Calculated properties

crystal  space group  system  method  remark  result
As₂GeRb₂  Ibam, orthorhombic  -  r2SCAN+rVV10  -  mh* along c 0.54 m_0; effective mass of holes in the b direction 1.6 m_0; hole effective mass along a 2.6 m_0
MnSc₈Zn₂  C2/m, monoclinic  -  r2SCAN  -  D(EF) 0.64 per eV per atom
AlBa₃Sn₂  Pnma, orthorhombic  -  r2SCAN  -  Fermi-level DOS including spin-orbit effects 0.19 per eV per atom
Bi₄PtRh  P2₁/c, monoclinic  -  r2SCAN+rVV10  -  spectral extent of optical hyperbolicity 0.00 eV; average interband ε₂ between 800 and 2500 nm 40
Al₉CaIr₂  I4₁/amd, tetragonal  iridium-193 Mössbauer spectra  r2SCAN  -  Ir Mössbauer isomer shift with respect to iridium metal 0.50 mm/s
O₄PdV  I4₁md, tetragonal  -  r2SCAN  -  principal component of the electric field gradient at the vanadium site 8.52 ×10²¹ V/m²; V-site field-gradient asymmetry parameter 0.65; modulus of the vanadium nuclear quadrupole coupling e²Qq/h 10.7 MHz; frequency of the uppermost V NQR line 2.19 MHz
Al₄Ga₂Sr₃  P6̄m2, hexagonal  -  r2SCAN  -  saturation magnetization 0.004 T; spin polarisation at the Fermi level 13 %
Au₅Ca₂InPd₂  P4/mbm, tetragonal  -  r2SCAN  -  free-carrier plasma frequency 4.65 eV; √⟨v_F²⟩ 7.51 ×10⁵ m/s; ρ0 × λ 18.2 ×10⁻¹⁶ Ω m²; ωp,min 4.37 eV; largest principal value of ωp 5.17 eV; ρλ along the most favorable axis 14.8 ×10⁻¹⁶ Ω m²
AgNpS₄Tl₂  P2/m, monoclinic  -  r2SCAN  -  magnitude of the Np spin magnetic moment with spin-orbit coupling 2.41 μ_B; magnitude of the S spin magnetic moment with spin-orbit coupling 0.11 μ_B
C₁₂H₁₆CaCl₂N₄O₄  C2/c, monoclinic  -  r2SCAN+rVV10  -  ΔE(VB1–VB2) 0.00 eV
SrCa2Ag9  R-3m  -  r2SCAN  -  nearest-neighbour Ag–Ag distance 2.82 Å; shortest Ca–Ag bond length 3.28 Å; shortest Sr–Ag bond length 3.30 Å
Al₃Ba₂Mg₉  C2/c, monoclinic  -  r2SCAN  -  free-carrier plasma frequency 2.30 eV; √⟨v_F²⟩ 3.93 ×10⁵ m/s; ρ0 × λ 39.8 ×10⁻¹⁶ Ω m²; ωp,min 2.16 eV; largest principal value of ωp 2.47 eV; ρλ along the most favorable axis 35.5 ×10⁻¹⁶ Ω m²
Ca3Ir2Si4  C2/m  -  r2SCAN  -  Im ε_inter at ħω = 0.5 eV 37; Im ε_inter at ħω = 0.75 eV 27; Im ε_inter at ħω = 1 eV 21; Im ε_inter at ħω = 1.25 eV 20; Im ε_inter at ħω = 1.5 eV 16; Im ε_inter at ħω = 2 eV 14
Al₂Nb  Cmmm, orthorhombic  -  r2SCAN  -  D(EF) 0.42 per eV per atom
zinc difluoride  P4₂/nmc, tetragonal  -  r2SCAN  -  shortest Zn–F bond length 1.96 Å
C₁₆H₁₄FeN₅O₃S  P1̄, triclinic  -  r2SCAN+rVV10  -  shortest N–H bond length 1.01 Å; shortest C–H bond length 1.08 Å; shortest O–N bond length 1.17 Å; shortest C–O bond length 1.24 Å; shortest C–N bond length 1.33 Å; nearest-neighbour C–C distance 1.36 Å
P₂Sc₅  P1̄, triclinic  -  r2SCAN  -  atomic volume 20.4 Å³/atom
F₆SiV  R3̄, rhombohedral  -  r2SCAN+U  -  bulk modulus 34 GPa
GaS₃Sr  P1̄, triclinic  -  r2SCAN  -  Ga 4s electron count per atom (filled states) 1.0; band center ε_4s − E_VBM of occupied Ga states -7.47 eV; Ga 4p electron count per atom (filled states) 1.7; S 3p electron count per atom (filled states) 4.8; band center ε_3p − E_VBM of occupied S states -2.19 eV
SrRhO2  Cmcm  -  r2SCAN  -  mean Bader basin volume V_Bader of Sr 17.0 Å3; mean Bader basin volume V_Bader of Rh 16.9 Å3; mean Bader basin volume V_Bader of O 13.3 Å3
AsS₄Y  P1̄, triclinic  -  HSE06  -  calculated bandgap energy 2.38 eV
molybdenum oxytrichloride  P2₁/c, monoclinic  -  r2SCAN+U+rVV10  -  ratio of bulk modulus to shear modulus 2.07; longitudinal elastic wave velocity (vl) 2.77 km/s; transverse elastic wave velocity vt 1.50 km/s; average sound velocity 1.68 km/s; θ_Debye 176 K; minimal lattice thermal conductivity (k_min) 0.40 W m-1 K-1
BrH₂O₂Sm  P2₁/m, monoclinic  -  r2SCAN+rVV10 shifted to the HSE06 gap  4f levels left out  E_onset (direct absorption, α = 1/μm) 6.20 eV; calculated absorption edge offset above Eg 0.81 eV; E_onset (direct absorption, α = 10/μm) 6.48 eV; 589 nm absorption coefficient due to k-conserving transitions 0.00 per μm; ideal solar cell efficiency for a 0.5 μm thick absorber with direct absorption only 0.0 %
BrCl₅Rb₂Ru  I4mm, tetragonal  -  r2SCAN+rVV10 shifted to the HSE06 gap  -  ordinary refractive index at 589 nm 1.87; RI at 589 nm (along c) 1.51